Calculated properties

* monoclinic HfO2 in P21/c, W on Hf's site next to interstitial O, in its lowest form at each charge: HSE06 (remark: not checked against measurements) relaxation volume (charge 0) -4.5 Å³, slope of the formation energy with tensile biaxial strain in the (001) plane (charge 0) 142 meV/%, slope of the formation energy with tensile strain under uniaxial stress along [100] (charge 0) 104 meV/%
* InGaZnO4 in P2/m, N on O's site next to a vacancy of Ga, with its cations ordered, in its lowest form at each charge: DD-r2SCAN (remark: the pair may not be bound; not checked against measurements) relaxation volume (charge -3, Fermi level at the valence band top) 8.7 Å³, relaxation volume (charge -3, Fermi level at the conduction band bottom) -2.3 Å³
* diamond-cubic Ge, Liᵢ, most stable geometry for each charge state: r2SCAN relaxation volume (charge +1, Fermi level at the valence band top) 9.1 Å³, relaxation volume (charge +1, Fermi level at the conduction band bottom) 16.5 Å³, slope of the formation energy with tensile biaxial strain in the (001) plane (charge +1, Fermi level at the valence band top) -53 meV/%, slope of the formation energy with tensile strain under uniaxial stress along [110] (charge +1, Fermi level at the valence band top) -26 meV/%
* diamond cubic Si in Fd-3m, interstitial Si, in its lowest form at each charge: DD-r2SCAN relaxation volume (charge +2, Fermi level at the valence band top) 12.1 Å³, relaxation volume (charge +2, Fermi level at the conduction band bottom) 6.6 Å³, slope of the formation energy with tensile biaxial strain in the (001) plane (charge +2, Fermi level at the valence band top) -94 meV/%, slope of the formation energy with tensile strain under uniaxial stress along [110] (charge +2, Fermi level at the valence band top) -44 meV/%
* 4H-SiC, Pd_Si, most stable geometry for each charge state: r2SCAN (remark: not checked against measurements) relaxation volume (charge -1, Fermi level at the valence band top) 7.5 Å³, relaxation volume (charge -1, Fermi level at the conduction band bottom) 7.1 Å³, slope of the formation energy with tensile biaxial strain in the (001) plane (charge -1, Fermi level at the valence band top) -154 meV/%, slope of the formation energy with tensile strain under uniaxial stress along [100] (charge -1, Fermi level at the valence band top) -62 meV/%
* wurtzite AlN in P63mc, interstitial S, in the lowest form on its migration path: r2SCAN (remark: not checked against measurements) relaxation volume (charge 0) 19.0 Å³
* zinc-blende GaAs, P_Ga, most stable geometry for each charge state: DD-r2SCAN (remark: the same atoms are lower as another defect) relaxation volume (charge 0) 0.0 Å³, slope of the formation energy with tensile biaxial strain in the (001) plane (charge 0) 0 meV/%, slope of the formation energy with tensile strain under uniaxial stress along [110] (charge 0, minimum over orientations) -28 meV/%, slope of the formation energy with tensile strain under uniaxial stress along [110] (charge 0, maximum over orientations) 28 meV/%
* Cu in #225, Y_Cu: RPBE (remark: the same calculation in PBEsol missed its lab check) relaxation volume 17.9 Å³, slope of the formation energy with tensile biaxial strain in the (111) plane -181 meV/%, slope of the formation energy with tensile strain under uniaxial stress along [100] -26 meV/%
* monoclinic ZrO₂ in #14, Ba_Zr, most stable geometry for each charge state: DD-r2SCAN (remark: not checked against measurements) relaxation volume (charge -2, Fermi level at the valence band top) 18.6 Å³, relaxation volume (charge -2, Fermi level at the conduction band bottom) 18.0 Å³, slope of the formation energy with tensile biaxial strain in the (001) plane (charge -2, Fermi level at the valence band top) -434 meV/%, slope of the formation energy with tensile strain under uniaxial stress along [100] (charge -2, Fermi level at the valence band top) -173 meV/%
* beta-Si₃N₄, P_Si–P_Si pair, most stable geometry for each charge state: r2SCAN (remark: not checked against measurements) relaxation volume (charge -2, Fermi level at the valence band top) 4.2 Å³, relaxation volume (charge -2, Fermi level at the conduction band bottom) -0.4 Å³, slope of the formation energy with tensile biaxial strain in the (001) plane (charge -2, Fermi level at the valence band top) -80 meV/%, slope of the formation energy with tensile strain under uniaxial stress along [100] (charge -2, Fermi level at the valence band top, minimum over orientations) -55 meV/%, slope of the formation energy with tensile strain under uniaxial stress along [100] (charge -2, Fermi level at the valence band top, maximum over orientations) 16 meV/%
* wurtzite ZnO, Hfᵢ, in the lowest-energy configuration along its migration path: r2SCAN (remark: not checked against measurements) relaxation volume (charge +4, Fermi level at the valence band top) 31.2 Å³, relaxation volume (charge +4, Fermi level at the conduction band bottom) 37.8 Å³
* ZrSiO₄ in #141, La_Zr, most stable geometry for each charge state: DD-r2SCAN (remark: not checked against measurements) relaxation volume (charge -1, Fermi level at the valence band top) 17.6 Å³, relaxation volume (charge -1, Fermi level at the conduction band bottom) 13.3 Å³, slope of the formation energy with tensile biaxial strain in the (001) plane (charge -1, Fermi level at the valence band top) -342 meV/%, slope of the formation energy with tensile strain under uniaxial stress along [100] (charge -1, Fermi level at the valence band top) -162 meV/%
* alpha-Ti in #194, Bᵢ, in the lowest-energy configuration along its migration path: PBEsol (remark: this method missed its lab check) relaxation volume 9.6 Å³
* MnP-type NiSi, Mg_Ni: r2SCAN (remark: not checked against measurements) relaxation volume 10.3 Å³, slope of the formation energy with tensile biaxial strain in the (001) plane -138 meV/%, slope of the formation energy with tensile strain under uniaxial stress along [100] -35 meV/%
* MoSi₂ in #139, Nb_Mo: r2SCAN relaxation volume (225-site supercell) 3.5 Å³, distance from the defect atom to the nearest Si atom 2.62 Å, Bader charge of the Nb defect atom 0.75 e
* wurtzite GaN in P63mc, vacancy of Ga next to interstitial F, in its lowest form at each charge: r2SCAN (remark: not checked against measurements) relaxation volume (charge -1, Fermi level at the valence band top) 6.9 Å³, relaxation volume (charge -1, Fermi level at the conduction band bottom) 1.2 Å³, slope of the formation energy with tensile biaxial strain in the (001) plane (charge -1, Fermi level at the valence band top) -99 meV/%, slope of the formation energy with tensile strain under uniaxial stress along [100] (charge -1, Fermi level at the valence band top, minimum over orientations) -59 meV/%, slope of the formation energy with tensile strain under uniaxial stress along [100] (charge -1, Fermi level at the valence band top, maximum over orientations) -7 meV/%